At the SevenNet-0 (machine-learned potential) level, Fe3CuBi2Sb2Te4 (P1) (2 + 2 superlattice) (remark: not the ground state; doubtful: it relaxed to a cell whose proportions differ from the given one's by over 8%) shows an E_f of 0.15 eV per atom.
According to MS-B86bl, VPd2Pt2 (P4/m, tetragonal) ((1+1) SL) (remark: doubtful: it includes the strain energy of another functional's geometry) has an E_f of -0.35 eV per atom.
At the PET-OMat-S (machine-learned potential) level, Fe3AlGe2 (P4/mmm, tetragonal) shows an E_f of -0.13 eV per atom.
At the WC level, Pt2SnGeO2 (Pc) (1 + 1 superlattice) (remark: doubtful: it includes the strain energy of another functional's geometry) shows an E_f of -0.74 eV per atom.
According to r2SCAN-L, SiGe3C (Imm2) (remark: doubtful: it includes the strain energy of another functional's geometry) has an E_f of 0.36 eV per atom.
At the PBEsol level, NaAgCu2Zr2S6 (Amm2, orthorhombic) ((1+1) SL) shows an E_f of -1.04 eV per atom.
According to r2SCAN, La2Co2NiPt (Pmna) (2 + 2 superlattice) (remark: doubtful: it includes the strain energy of another functional's geometry) has an E_f of -0.32 eV per atom.
At the PBEsol level, YNi (P63/mmc) shows an E_f of -0.33 eV per atom.
At the MS0 level, MgSnO3 (Cmcm, orthorhombic) shows an E_f of -2.13 eV per atom.
According to r2SCAN, ZrTa3Al2 (Fmm2, orthorhombic) has an E_f of -0.23 eV per atom.
At the r2SCAN+SOC level, Sc3BiSbTe (P2/c, monoclinic) ((2+2) SL) (remark: doubtful: it includes the strain energy of another functional's geometry) shows an E_f of -1.11 eV per atom.
According to r2SCAN, HgAsP (R3m, rhombohedral) (remark: doubtful: it includes the strain energy of another functional's geometry) has an E_f of 0.06 eV per atom.